DFT results

Compound  Space group  Case  Functional  Remark  E_form (EF at midgap) [eV]
ZrNiSn half-Heusler  -  Ge dopant on a Sn site, in the growth environment that most promotes this defect  r2SCAN with HSE06 band edges  -  0.20
Rb₄Mg₃H₁₀  No. 64  Cu interstitial, μi fixed by the host's decomposition phases  r2SCAN with HSE06 band edges  further charges may be stable  1.50
InAl₄Sb₅  No. 44  vacancy on the In sublattice, in the growth environment that most promotes this defect  r2SCAN+rVV10 with HSE06 band edges  further charges may be stable  1.71
inverse spinel Zn2SnO4  Imma  Al on Zn's site, site 4c at 0.25 0.25 0.25, in the growth that favours it most  r2SCAN with HSE06 band edges  further charges may be stable  -0.91